Computed values

When La₃PdPt₂ in R3̄c, #167 is calculated with r²SCAN, the total DOS at the Fermi energy calculated with SOC is 0.57 per eV per atom.

When BaIrAl6 in P4/mmm is calculated with r²SCAN, the total DOS at the Fermi energy calculated with SOC is 0.37 per eV per atom.

We ran r²SCAN on La₄IrSn in C2/c, #15 and found that its total DOS at the Fermi energy calculated with SOC is 0.85 per eV per atom.

When MgHfCo₂ in P4/mmm, #123 is calculated with r²SCAN, the total DOS at the Fermi energy calculated with SOC is 0.26 per eV per atom and the cohesive energy including spin-orbit coupling is 4.36 eV/atom.

When CaVSb₃ in Pbcm, #57 is calculated with r²SCAN+rVV10, the total DOS at the Fermi energy calculated with SOC is 0.22 per eV per atom.

We ran r²SCAN+rVV10 on praseodymium bismuthide in P4/mmm, #123 and found that its total DOS at the Fermi energy calculated with SOC is 0.30 per eV per atom.

We ran r²SCAN on Mn₃Au₁₁ in C2/m, #12 and found that its total DOS at the Fermi energy calculated with SOC is 0.30 per eV per atom.

We ran r²SCAN on Sr₂Au₄GaGe₃ in P4̄m2, #115 and found that its total DOS at the Fermi energy calculated with SOC is 0.38 per eV per atom.